Computed values

Formula	Method	Remark	E$_{step}$ − E$_{terrace}$ (adatom at the lower step edge) [eV]
single adatom of Ru at a step of type A (square microfacet) on Ru(0001), its edge row having Si in every third site	DFT (PBEsol)	functionals disagree on its spin; the added element's arrangement is assumed	-1.225